a shorted capacitor of tetragonal (P4mm) PbTiO3 (001) between SrO-ended SrRuO3(001) electrodes, 25 cation planes thick, ending in TiO2, cubic perovskite SrRuO3 strained to fit the film, abrupt single-domain model, planes counted from the interface that the polarization points away from by r2SCAN+rVV10 (remark: not checked against measurements) => polar cation–anion offset (out of plane, cation plane no. 13) 0.22 Å, polar cation–anion offset (out of plane, cation plane no. 14) 0.28 Å, polar cation–anion offset (out of plane, cation plane no. 15) 0.22 Å, polar cation–anion offset (out of plane, cation plane no. 16) 0.28 Å, polar cation–anion offset (out of plane, cation plane no. 17) 0.23 Å, polar cation–anion offset (out of plane, cation plane no. 18) 0.28 Å